DFT results

formula; symmetry; case; theory; remark; average electron effective mass [m_e]
C₄H₅NO₃; P2₁2₁2₁; at 4 gigapascals; DFT (LDA); doubtful; 5.46
inverse spinel magnesium orthotitanate; Imma; (001) biaxial strain, ε∥ = +3%, ε⊥ = 0; DFT-PBEsol; -; 1.61
ordered PbHgSe₀.₅Te₁.₅; P4̄m2; -; DFT-r2SCAN; doubtful: two programs disagree under PBEsol; 0.36
Zr₂HfSe₆; P3̄1c; -; optB86b-vdW; -; 0.46
NiCaBr₆; R3̄; -; DFT (LDA); doubtful: the gap is so narrow that the bands may be inverted; 1.98
AgTlSe; P4/nmm; -; TPSS; doubtful: the gap is so narrow that the bands may be inverted; 0.13
C₈H₆I₄; P1̄; -; TASK; doubtful; 4.69
monosilane (SiH₄); I4̄3m; -0.8% (111) biaxial strain; DFT (LDA); doubtful; 0.76